Simulation summary

Compound	Symmetry	System	Functional	Result
HgCd3Se4	Pmn21	N on Se's site, site 2a at 0 0.83 0.13	r2SCAN+rVV10 with HSE06 band edges	number of unpaired electrons per defect of charge +2 1; number of unpaired electrons per defect of charge +1 0.00; number of unpaired electrons per defect of charge -1 0.00
BeCN2	I-4m2	Cu_{Be} defect	r2SCAN with HSE06 band edges	number of unpaired electrons per defect of charge +1 2; number of unpaired electrons per defect of charge 0 1; number of unpaired electrons per defect of charge -1 0.00